First-principles data

r²SCAN run on amorphous In-Zn oxide (In:Zn = 2:1), O atom (bonded to 2 In and 2 Zn; to 2 In and 3 Zn without the defect; 3.76 Å from the defect) at interstitial H (charge -1; as H on metal; nearest metals In at 1.8 Å, In at 2.0 Å, Zn at 2.9 Å, Zn at 3.1 Å and In at 3.4 Å) (remark: such values missed their lab check; a learned potential made the glass; usually not the lowest form at this charge) finished: quadrupole coupling C_Q of ¹⁷O = 1.57 MHz, field-gradient asymmetry η = 0.64
HSE06 on r2SCAN geometries run on amorphous oxide with a metal composition of In:Ga:Zn = 4:1:1, O atom (bonded to 2 In and 1 Ga; 3.64 Å from the defect) at an O vacancy with one H 2.5 Å away (charge -1; as H on metal; the missing O was bonded to 4 In; the metals nearest to the vacant site are In at 1.9 Å, In at 2.0 Å, In at 2.0 Å, In at 2.4 Å and In at 3.7 Å) (remark: such values missed their lab check; a learned potential made the glass; the structure isn't a minimum in HSE06; it may ionize in a larger cell; metals trap two of the electrons, and in HSE06 such forms are almost never as stable as charge +1; includes a lasting rearrangement of the glass) finished: quadrupole coupling C_Q of ¹⁷O = 5.31 MHz
r²SCAN run on amorphous ternary oxide containing indium and gallium in a mole ratio of 1 to 1, O atom (bonded to 4 In; to 3 In without the defect; 3.73 Å from the defect) at interstitial H (charge -1; as a hydroxyl; nearest metals Ga at 2.4 Å, In at 2.5 Å, In at 2.6 Å, Ga at 2.6 Å and Ga at 2.8 Å) (remark: such values missed their lab check; a learned potential made the glass; it may ionize in a larger cell; metals trap two of the electrons, and in HSE06 such forms are almost never as stable as charge +1; includes a lasting rearrangement of the glass) finished: quadrupole coupling C_Q of ¹⁷O = -3.35 MHz, field-gradient asymmetry η = 0.20
HSE06 on r2SCAN geometries run on amorphous oxide with a metal composition of In:Ga:Zn = 2:3:1, O atom (bonded to 1 In and 3 Ga; to 1 In and 2 Ga without the defect; 3.44 Å from the defect) at interstitial H (charge -1; as a hydroxyl; nearest metals Zn at 2.3 Å, Zn at 2.4 Å, In at 2.6 Å, Ga at 2.6 Å and Ga at 2.7 Å) (remark: such values missed their lab check; a learned potential made the glass; metals trap two of the electrons, and in HSE06 such forms are almost never as stable as charge +1; includes a lasting rearrangement of the glass) finished: quadrupole coupling C_Q of ¹⁷O = -2.18 MHz
LAK on r2SCAN geometries run on Ga2O3 in the amorphous phase, O atom (bonded to 2 Ga; 3.98 Å from the defect) at an O vacancy with one H 3.0 Å away (charge -1; as H on metal; the missing O was bonded to 3 Ga; the metals nearest to the vacant site are Ga at 1.5 Å, Ga at 1.8 Å, Ga at 2.3 Å, Ga at 3.2 Å and Ga at 3.5 Å) (remark: such values missed their lab check; a learned potential made the glass; metals trap two of the electrons) finished: quadrupole coupling C_Q of ¹⁷O = -6.24 MHz
HSE06 on r2SCAN geometries run on amorphous InGaZnO4 (cooled at 3 K/ps), O atom (bonded to 1 In, 2 Ga and 1 Zn at 1.89 to 2.17 Å), defect-free, quenched sample 6 (remark: such values missed their lab check; a learned potential made the glass) finished: quadrupole coupling C_Q of ¹⁷O = 3.16 MHz
HSE06 on r2SCAN geometries run on amorphous ternary oxide containing gallium and zinc in a mole ratio of 5 to 1, O atom (bonded to 2 Ga and 1 Zn; 3.17 Å from the defect) at interstitial H (charge -1; as a hydroxyl; nearest metals Zn at 2.3 Å, Ga at 2.3 Å, Ga at 2.4 Å, Ga at 2.7 Å and Ga at 3.0 Å) (remark: such values missed their lab check; a learned potential made the glass; metals trap two of the electrons; includes a lasting rearrangement of the glass) finished: quadrupole coupling C_Q of ¹⁷O = 2.78 MHz
r²SCAN run on amorphous In-Ga oxide (In:Ga = 1:2), O atom (bonded to 2 In and 2 Ga; 2.64 Å from the defect) at an O vacancy (charge +2; the missing O was bonded to 3 Ga; nearest metals Ga at 1.8 Å, Ga at 2.1 Å, Ga at 2.8 Å, In at 3.1 Å and Ga at 3.5 Å) (remark: such values missed their lab check; a learned potential made the glass) finished: quadrupole coupling C_Q of ¹⁷O = 2.21 MHz, field-gradient asymmetry η = 0.86
r²SCAN run on amorphous In-Ga oxide (In:Ga = 2:1), O atom (bonded to 2 In and 2 Ga; 2.52 Å from the defect) at an O vacancy holding one H (charge -1; as H on metal; the missing O was bonded to 2 In and 1 Ga; nearest metals Ga at 1.5 Å, In at 2.0 Å, In at 2.6 Å, In at 3.2 Å and Ga at 3.2 Å) (remark: such values missed their lab check; a learned potential made the glass; it may ionize in a larger cell; metals trap two of the electrons, and in HSE06 such forms are almost never as stable as charge +1) finished: quadrupole coupling C_Q of ¹⁷O = -2.38 MHz, field-gradient asymmetry η = 0.86
HSE06 on r2SCAN geometries run on In2O3 in the amorphous phase, O atom (bonded to 4 In; 3.93 Å from the defect) at interstitial H (charge +1; as a hydroxyl; nearest metals In at 2.5 Å, In at 2.6 Å, In at 2.7 Å, In at 2.8 Å and In at 2.9 Å) (remark: such values missed their lab check; a learned potential made the glass) finished: quadrupole coupling C_Q of ¹⁷O = -3.03 MHz
LAK on r2SCAN geometries run on amorphous ternary oxide containing gallium and zinc in a mole ratio of 2 to 1, O atom (bonded to 3 Ga; to 2 Ga and 1 Zn without the defect; 1.69 Å from the defect) at an O vacancy (charge +2; the missing O was bonded to 2 Ga and 1 Zn; nearest metals Ga at 1.9 Å, Ga at 2.0 Å, Zn at 2.0 Å, Zn at 3.2 Å and Ga at 3.3 Å) (remark: such values missed their lab check; a learned potential made the glass; includes a lasting rearrangement of the glass) finished: quadrupole coupling C_Q of ¹⁷O = 4.27 MHz
LAK on r2SCAN geometries run on amorphous ternary oxide containing indium and zinc in a mole ratio of 1 to 2, O atom (bonded to 4 Zn; 3.76 Å from the defect) at an O vacancy holding two H (charge +2; as one H on metal and a hydroxyl; the missing O was bonded to 1 In and 3 Zn; nearest metals Zn at 1.7 Å, In at 1.9 Å, Zn at 2.2 Å, Zn at 2.7 Å and In at 3.3 Å) (remark: such values missed their lab check; a learned potential made the glass) finished: quadrupole coupling C_Q of ¹⁷O = 1.81 MHz